We ran SevenNet-l3i5 (machine-learned potential) on KNaZn₂F₆ (space group Fm-3m) (remark: doubtful: the cell and its end members may not have kept one structure) and found that its formation energy referenced to the Pm-3m phases of KZnF₃ and NaZnF₃ is 2.402 meV per atom.